Computed values

formula & space group & method & result \\
\hline
VBaN3 & Cmcm, #63 & PET-MAD-S 1.6 (machine-learned potential) & average volume per atom 16 Å³/atom \\
NiFe7 & Im-3m, #229 & HSEsol & magnetic moment 2.6 Bohr magnetons per atom \\